Relaxed structures from a DFT study of Be on Ga's site at the Ga core of the Lomer edge dislocation in GaAs (F-43m)

They can include metastable forms and reference structures, such as a clean host or a free molecule. Learned potentials proposed many of the starting structures, and made any amorphous part.

The defect in the dipole's cell (As280BeGa279, charge -1), relaxed in r2SCAN:
560
Lattice="19.9079 -20.1493 -2.0116 19.9108 20.1493 1.9971 0 0 16.0337" pbc="T T T"
Ga 19.951 -18.002 -0.007
As 22.044 -16.565 -0.009
As 18.073 -16.511 -0.008
Ga 24.427 -12.282 -0.009
Ga 20.437 -12.246 -0.008
Ga 16.544 -12.137 -0.006
Ga 12.631 -11.974 -0.005
As 26.508 -10.883 -0.01
As 18.53 -10.75 -0.007
As 22.45 -10.809 -0.009
As 10.616 -10.67 -0.004
As 14.637 -10.674 -0.006
Ga 8.636 -6.672 -0.003
Ga 12.604 -6.665 -0.005
Ga 16.498 -6.549 -0.006
Ga 20.351 -6.461 -0.009
Ga 24.367 -6.464 -0.01
Ga 28.462 -6.378 -0.011
Ga 32.58 -6.381 -0.012
As 10.616 -5.361 -0.004
As 6.732 -5.219 -0.003
As 14.503 -5.216 -0.005
As 18.349 -5.018 -0.008
As 22.31 -5.022 -0.009
As 26.351 -4.974 -0.01
As 34.694 -4.977 -0.012
As 30.522 -4.855 -0.011
Ga 9.442 -1.215 -0.004
Ga 11.886 -1.2 -0.003
Be 15.762 -0.861 -0.004
Ga 5.566 -0.817 -0.001
Ga 1.546 -0.741 -0.001
Ga 19.628 -0.718 -0.009
Ga 23.708 -0.697 -0.009
Ga 37.326 -0.698 -0.014
Ga 27.808 -0.619 -0.01
Ga 33.234 -0.62 -0.012
As 16.107 -2.144 1.873
Ga 13.082 1.857 1.944
As 19.557 -19.404 1.997
Ga 18.291 -15.093 1.997
Ga 22.256 -15.14 1.996
As 20.327 -13.671 1.996
As 24.344 -13.737 1.995
As 16.475 -13.516 1.998
Ga 18.526 -9.354 1.997
Ga 22.447 -9.361 1.994
Ga 26.494 -9.393 1.994
Ga 10.619 -9.326 2.001
Ga 14.628 -9.325 1.998
As 8.607 -8.015 2.001
As 12.625 -8.01 1.999
As 16.577 -7.926 1.997
As 20.466 -7.893 1.994
As 24.459 -7.926 1.994
As 28.508 -7.876 1.993
Ga 10.62 -4.024 1.998
Ga 6.859 -3.853 1.999
Ga 14.423 -3.825 1.985
Ga 18.112 -3.589 1.991
Ga 22.109 -3.586 1.993
Ga 26.21 -3.517 1.993
Ga 34.831 -3.521 1.992
Ga 30.52 -3.36 1.993
As 8.803 -2.498 1.993
As 12.445 -2.517 1.995
As 5.127 -2.211 2.002
As 20.032 -2.145 1.986
As 24.048 -2.117 1.994
As 36.994 -2.118 1.991
As 28.216 -2.023 1.993
As 32.829 -2.023 1.992
Ga 8.195 1.917 1.998
Ga 4.057 2.1 2.003
Ga 17.178 2.055 1.956
Ga 21.185 2.14 1.99
Ga 25.125 2.205 1.995
Ga 35.924 2.208 1.99
Ga 28.791 2.681 1.993
Ga 32.259 2.682 1.992
As 10.616 3.092 1.996
As 6.241 3.466 2.001
As 14.998 3.452 1.996
As 19.086 3.563 1.989
As 23.064 3.632 1.996
As 26.768 3.931 1.994
As 34.281 3.933 1.992
As 30.525 4.278 1.993
Ga 8.596 7.715 2
Ga 12.631 7.707 1.998
Ga 16.71 7.856 1.997
Ga 20.702 7.894 1.996
Ga 24.597 8.006 1.995
Ga 28.513 8.173 1.994
As 10.615 9.239 2
As 14.629 9.259 1.999
As 18.688 9.332 1.998
As 22.61 9.393 1.996
As 26.503 9.471 1.995
Ga 24.651 13.589 1.995
Ga 16.766 13.678 1.999
Ga 20.778 13.673 1.997
As 18.826 15.121 1.998
As 22.79 15.113 1.996
Ga 15.698 -0.858 3.942
Ga 19.951 -18.002 4.001
As 22.044 -16.565 4
As 18.073 -16.511 4.001
Ga 24.428 -12.282 3.999
Ga 20.437 -12.246 4
Ga 16.544 -12.137 4.002
Ga 12.632 -11.974 4.003
As 26.509 -10.884 3.998
As 18.53 -10.751 4.001
As 22.45 -10.809 3.998
As 10.616 -10.67 4.005
As 14.637 -10.674 4.002
Ga 8.637 -6.671 4.005
Ga 12.609 -6.657 3.996
Ga 16.497 -6.554 4.001
Ga 20.355 -6.464 3.995
Ga 24.369 -6.465 3.998
Ga 28.463 -6.378 3.997
Ga 32.58 -6.381 3.997
As 10.616 -5.357 4.002
As 6.733 -5.218 4.003
As 14.512 -5.204 3.989
As 18.349 -5.023 3.988
As 22.312 -5.023 3.996
As 26.351 -4.974 3.997
As 34.694 -4.977 3.996
As 30.523 -4.855 3.997
Ga 9.414 -1.231 4.002
Ga 11.85 -1.239 3.997
Ga 5.563 -0.818 4.006
Ga 1.545 -0.741 4.008
Ga 19.684 -0.746 3.993
Ga 23.72 -0.698 3.998
Ga 37.326 -0.698 3.995
Ga 27.813 -0.62 3.998
Ga 33.234 -0.62 3.996
As 7.756 0.532 4.003
As 13.503 0.522 3.987
As 3.681 0.695 4.008
As 17.554 0.688 3.993
As 21.582 0.741 3.998
As 25.619 0.816 3.999
As 35.431 0.818 3.994
As 29.281 1.342 3.998
As 31.77 1.344 3.997
Ga 10.614 4.619 3.997
Ga 6.401 4.909 4.005
Ga 14.83 4.893 3.993
Ga 18.879 4.99 3.992
Ga 22.849 5.049 3.999
Ga 26.68 5.306 3.998
Ga 34.372 5.308 3.996
Ga 30.526 5.579 3.997
As 8.58 6.21 4.004
As 12.65 6.203 4.002
As 16.793 6.403 4.001
As 20.808 6.467 3.998
As 24.663 6.628 3.999
As 28.516 6.838 3.998
As 32.535 6.839 3.996
Ga 10.614 10.743 4.004
Ga 14.641 10.749 4.003
Ga 18.689 10.778 4.002
Ga 22.614 10.788 4
Ga 26.517 10.817 3.999
As 16.678 12.216 4.003
As 20.672 12.248 4.001
As 24.566 12.218 3.999
As 12.629 12.271 4.004
Ga 22.989 16.527 4.001
Ga 19.016 16.553 4.002
As 21.098 18.001 4.001
As 19.556 -19.404 6.005
Ga 18.291 -15.093 6.005
Ga 22.257 -15.14 6.004
As 20.328 -13.671 6.005
As 24.345 -13.737 6.003
As 16.475 -13.516 6.007
Ga 18.527 -9.355 6.005
Ga 22.448 -9.362 6.002
Ga 26.495 -9.394 6.002
Ga 10.621 -9.322 6.006
Ga 14.627 -9.325 6.006
As 8.608 -8.014 6.01
As 12.628 -8.004 6.002
As 16.577 -7.927 6.005
As 20.466 -7.893 6.001
As 24.46 -7.927 6.002
As 28.509 -7.877 6.001
Ga 10.62 -4.025 6.007
Ga 6.854 -3.859 6.008
Ga 14.395 -3.862 6.005
Ga 18.155 -3.626 6.001
Ga 22.122 -3.595 6.003
Ga 26.214 -3.519 6.002
Ga 34.831 -3.521 6
Ga 30.521 -3.361 6.001
As 8.797 -2.505 6.006
As 12.445 -2.514 6.007
As 5.126 -2.212 6.01
As 16.114 -2.209 5.99
As 20.046 -2.149 6.002
As 24.054 -2.118 6.003
As 36.994 -2.118 5.999
As 28.219 -2.023 6.002
As 32.829 -2.024 6
Ga 8.188 1.91 6.008
Ga 13.063 1.89 5.994
Ga 4.056 2.099 6.012
Ga 17.181 2.082 5.998
Ga 21.19 2.14 6.002
Ga 25.127 2.205 6.004
Ga 35.924 2.208 5.999
Ga 28.792 2.681 6.002
Ga 32.259 2.682 6.001
As 10.616 3.099 6.006
As 6.241 3.467 6.01
As 14.996 3.46 6.005
As 19.096 3.576 6.004
As 23.066 3.634 6.004
As 26.769 3.932 6.003
As 34.282 3.934 6
As 30.525 4.278 6.001
Ga 8.597 7.714 6.008
Ga 12.632 7.707 6.006
Ga 16.711 7.855 6.004
Ga 20.701 7.892 6.003
Ga 24.597 8.006 6.003
Ga 28.513 8.173 6.003
As 10.616 9.239 6.008
As 14.63 9.258 6.007
As 18.688 9.332 6.006
As 22.609 9.392 6.003
As 26.503 9.471 6.003
Ga 24.651 13.589 6.003
Ga 16.766 13.677 6.007
Ga 20.778 13.673 6.006
As 18.826 15.121 6.006
As 22.79 15.113 6.005
Ga 19.951 -18.002 8.01
As 22.044 -16.565 8.009
As 18.073 -16.511 8.009
Ga 24.427 -12.282 8.008
Ga 20.437 -12.246 8.009
Ga 16.543 -12.137 8.011
Ga 12.631 -11.973 8.012
As 26.509 -10.884 8.007
As 22.45 -10.808 8.007
As 10.618 -10.665 8.013
As 14.637 -10.672 8.011
As 18.53 -10.75 8.01
Ga 8.637 -6.671 8.014
Ga 12.603 -6.667 8.012
Ga 16.499 -6.56 8.011
Ga 20.362 -6.473 8.008
Ga 24.371 -6.467 8.007
Ga 28.464 -6.379 8.006
Ga 32.581 -6.382 8.005
As 10.617 -5.357 8.013
As 6.731 -5.22 8.014
As 14.507 -5.218 8.013
As 18.355 -5.034 8.009
As 22.315 -5.026 8.008
As 26.353 -4.975 8.006
As 34.694 -4.977 8.004
As 30.523 -4.856 8.005
Ga 9.408 -1.236 8.013
Ga 11.843 -1.243 8.014
Ga 5.56 -0.82 8.015
Ga 15.685 -0.833 8.011
Ga 1.545 -0.742 8.016
Ga 19.69 -0.749 8.009
Ga 23.723 -0.7 8.008
Ga 37.326 -0.698 8.003
Ga 27.814 -0.621 8.006
Ga 33.233 -0.62 8.005
As 7.755 0.53 8.015
As 13.49 0.524 8.011
As 3.68 0.694 8.016
As 17.557 0.69 8.009
As 21.585 0.742 8.008
As 25.62 0.816 8.008
As 35.431 0.818 8.003
As 29.281 1.342 8.006
As 31.77 1.344 8.005
Ga 10.616 4.621 8.013
Ga 6.402 4.909 8.015
Ga 14.832 4.897 8.011
Ga 18.883 4.998 8.01
Ga 22.85 5.05 8.009
Ga 26.68 5.306 8.007
Ga 34.372 5.308 8.004
Ga 30.526 5.579 8.006
As 8.581 6.21 8.014
As 12.651 6.205 8.012
As 16.794 6.405 8.011
As 20.812 6.471 8.01
As 24.664 6.629 8.008
As 28.517 6.839 8.007
As 32.535 6.84 8.005
Ga 10.614 10.742 8.013
Ga 14.642 10.748 8.012
Ga 18.689 10.777 8.011
Ga 22.614 10.787 8.008
Ga 26.518 10.818 8.008
As 16.678 12.216 8.011
As 20.672 12.248 8.01
As 24.565 12.217 8.007
As 12.629 12.27 8.012
Ga 22.988 16.526 8.009
Ga 19.016 16.553 8.01
As 21.097 18.001 8.009
As 19.557 -19.405 10.014
Ga 18.291 -15.093 10.013
Ga 22.256 -15.14 10.013
As 20.327 -13.671 10.013
As 24.344 -13.736 10.012
As 16.475 -13.516 10.015
Ga 18.527 -9.355 10.015
Ga 22.448 -9.362 10.013
Ga 26.495 -9.394 10.011
Ga 10.621 -9.322 10.019
Ga 14.627 -9.325 10.016
As 8.608 -8.013 10.018
As 12.628 -8.004 10.021
As 16.577 -7.927 10.018
As 20.467 -7.893 10.016
As 24.46 -7.927 10.012
As 28.509 -7.877 10.01
Ga 10.621 -4.025 10.019
Ga 6.854 -3.859 10.019
Ga 14.396 -3.861 10.021
Ga 18.155 -3.625 10.018
Ga 22.123 -3.595 10.013
Ga 26.214 -3.519 10.011
Ga 34.831 -3.521 10.009
Ga 30.522 -3.361 10.01
As 8.798 -2.505 10.02
As 12.446 -2.513 10.021
As 5.126 -2.212 10.021
As 16.114 -2.209 10.031
As 20.046 -2.149 10.016
As 24.054 -2.118 10.013
As 36.994 -2.118 10.007
As 28.219 -2.024 10.011
As 32.829 -2.024 10.009
Ga 8.188 1.91 10.021
Ga 13.064 1.89 10.029
Ga 4.056 2.099 10.021
Ga 17.181 2.082 10.021
Ga 21.19 2.14 10.015
Ga 25.127 2.205 10.013
Ga 35.924 2.208 10.007
Ga 28.792 2.681 10.011
Ga 32.259 2.682 10.009
As 10.617 3.099 10.02
As 6.241 3.466 10.019
As 14.997 3.46 10.018
As 19.095 3.576 10.015
As 23.066 3.634 10.014
As 26.769 3.932 10.011
As 34.282 3.934 10.009
As 30.525 4.278 10.01
Ga 8.597 7.714 10.019
Ga 12.632 7.707 10.019
Ga 16.711 7.855 10.017
Ga 20.702 7.892 10.016
Ga 24.598 8.006 10.012
Ga 28.515 8.176 10.011
As 10.616 9.238 10.017
As 14.63 9.258 10.017
As 18.688 9.332 10.015
As 22.609 9.392 10.013
As 26.504 9.471 10.012
Ga 24.65 13.587 10.012
Ga 16.766 13.677 10.016
Ga 20.778 13.673 10.014
As 18.826 15.121 10.014
As 22.79 15.112 10.013
Ga 19.951 -18.002 12.018
As 22.044 -16.565 12.017
As 18.073 -16.511 12.017
Ga 24.427 -12.282 12.016
Ga 20.437 -12.246 12.017
Ga 16.544 -12.137 12.019
Ga 12.631 -11.974 12.02
As 26.508 -10.884 12.015
As 18.53 -10.751 12.019
As 22.45 -10.809 12.016
As 10.616 -10.67 12.021
As 14.637 -10.674 12.02
Ga 8.638 -6.671 12.023
Ga 12.609 -6.657 12.027
Ga 16.497 -6.553 12.021
Ga 20.356 -6.465 12.02
Ga 24.369 -6.465 12.016
Ga 28.463 -6.378 12.014
Ga 32.58 -6.381 12.014
As 10.617 -5.357 12.024
As 6.733 -5.218 12.025
As 14.512 -5.203 12.037
As 18.35 -5.024 12.03
As 22.313 -5.024 12.019
As 26.352 -4.974 12.015
As 34.694 -4.977 12.013
As 30.523 -4.855 12.014
Ga 9.415 -1.231 12.024
Ga 11.851 -1.239 12.031
Ga 5.563 -0.818 12.025
Ga 1.545 -0.741 12.025
Ga 19.685 -0.747 12.026
Ga 23.72 -0.698 12.018
Ga 37.326 -0.698 12.012
Ga 27.813 -0.62 12.015
Ga 33.234 -0.62 12.013
As 7.757 0.531 12.027
As 13.503 0.522 12.036
As 3.681 0.695 12.025
As 17.556 0.688 12.025
As 21.583 0.741 12.019
As 25.619 0.816 12.017
As 35.431 0.818 12.011
As 29.281 1.342 12.015
As 31.77 1.344 12.013
Ga 10.614 4.619 12.029
Ga 6.401 4.909 12.025
Ga 14.831 4.893 12.029
Ga 18.879 4.989 12.028
Ga 22.849 5.049 12.019
Ga 26.68 5.306 12.015
Ga 34.372 5.308 12.013
Ga 30.526 5.579 12.014
As 8.581 6.21 12.023
As 12.65 6.203 12.023
As 16.793 6.403 12.021
As 20.807 6.467 12.021
As 24.663 6.628 12.016
As 28.517 6.839 12.014
As 32.535 6.84 12.013
Ga 10.614 10.743 12.022
Ga 14.641 10.749 12.021
Ga 18.689 10.778 12.02
Ga 22.615 10.789 12.017
Ga 26.518 10.818 12.016
As 16.678 12.216 12.02
As 20.672 12.248 12.018
As 24.566 12.218 12.017
As 12.629 12.27 12.021
Ga 22.988 16.526 12.018
Ga 19.016 16.553 12.019
As 21.097 18.001 12.018
Ga 15.699 -0.857 12.081
As 19.557 -19.405 14.022
Ga 18.29 -15.093 14.022
Ga 22.256 -15.14 14.021
As 20.327 -13.671 14.021
As 24.343 -13.736 14.02
As 16.475 -13.516 14.023
Ga 18.527 -9.354 14.023
Ga 22.447 -9.361 14.02
Ga 26.494 -9.393 14.019
Ga 10.619 -9.326 14.025
Ga 14.628 -9.325 14.024
As 8.607 -8.015 14.026
As 12.625 -8.01 14.025
As 16.577 -7.926 14.025
As 20.466 -7.893 14.023
As 24.459 -7.926 14.02
As 28.508 -7.876 14.019
Ga 10.622 -4.024 14.029
Ga 6.86 -3.853 14.029
Ga 14.426 -3.821 14.041
Ga 18.112 -3.589 14.025
Ga 22.11 -3.587 14.022
Ga 26.21 -3.517 14.02
Ga 34.831 -3.521 14.017
Ga 30.52 -3.36 14.018
As 8.803 -2.498 14.032
As 12.446 -2.517 14.033
As 5.128 -2.211 14.029
As 20.034 -2.146 14.032
As 24.049 -2.118 14.022
As 36.994 -2.118 14.016
As 28.217 -2.023 14.02
As 32.829 -2.023 14.017
Ga 8.195 1.916 14.031
Ga 4.057 2.1 14.029
Ga 21.185 2.14 14.026
Ga 25.125 2.205 14.021
Ga 35.924 2.208 14.015
Ga 28.791 2.681 14.019
Ga 32.259 2.682 14.018
As 10.617 3.092 14.031
As 6.241 3.466 14.028
As 14.998 3.453 14.027
As 19.085 3.562 14.031
As 23.063 3.632 14.022
As 26.768 3.931 14.019
As 34.281 3.934 14.017
As 30.525 4.278 14.018
Ga 8.596 7.715 14.027
Ga 12.631 7.707 14.027
Ga 16.71 7.856 14.025
Ga 20.703 7.894 14.022
Ga 24.597 8.006 14.02
Ga 28.513 8.173 14.019
As 10.615 9.239 14.026
As 14.629 9.259 14.025
As 18.688 9.332 14.023
As 22.61 9.394 14.021
As 26.503 9.471 14.02
Ga 24.651 13.589 14.021
Ga 16.766 13.677 14.024
Ga 20.778 13.673 14.023
As 18.826 15.121 14.023
As 22.79 15.113 14.022
As 16.112 -2.143 14.148
Ga 13.083 1.858 14.077
Ga 17.177 2.051 14.064
As 7.76 0.53 16.032
As 13.627 0.469 16.027
As 17.433 0.588 16.027
As 3.682 0.695 16.033
As 21.563 0.733 16.025
As 25.612 0.814 16.025
As 35.431 0.818 16.02
As 29.279 1.342 16.023
As 31.769 1.344 16.022
Ga 10.608 4.619 16.031
Ga 6.4 4.91 16.032
Ga 14.832 4.892 16.028
Ga 18.884 4.995 16.026
Ga 22.849 5.05 16.026
Ga 26.68 5.306 16.023
Ga 34.372 5.308 16.021
Ga 30.526 5.579 16.022
As 8.579 6.212 16.03
As 12.649 6.202 16.029
As 16.794 6.404 16.028
As 20.811 6.471 16.026
As 24.664 6.628 16.024
As 28.516 6.838 16.023
As 32.535 6.839 16.021
Ga 10.613 10.743 16.03
Ga 14.641 10.749 16.029
Ga 18.689 10.778 16.028
Ga 22.614 10.788 16.025
Ga 26.517 10.817 16.024
As 16.678 12.217 16.028
As 20.672 12.248 16.026
As 24.566 12.218 16.025
As 12.629 12.271 16.029
Ga 22.99 16.527 16.026
Ga 19.016 16.553 16.027
As 21.098 18.001 16.026
